DFT results

rubidium manganese bismuth chloride RbMnBiCl6 (space group P312); LDA (remark: doubtful); reciprocal of the direction-averaged inverse hole effective mass: 3.016 m0
cubic CaSiO3 perovskite (space group Pm-3m); rMGGAC (remark: doubtful: the run may have ended in a false, metastable or unconverged electronic or spin state); reciprocal of the direction-averaged inverse hole effective mass: 0.880 m0
BaSbAsO6 (space group P312); LDA (remark: doubtful); reciprocal of the direction-averaged inverse hole effective mass: 2.809 m0
Ge7S2SeTe4 (space group R3m); PBEsol (remark: doubtful: the gap is so narrow that the bands may be inverted); reciprocal of the direction-averaged inverse hole effective mass: 0.707 m0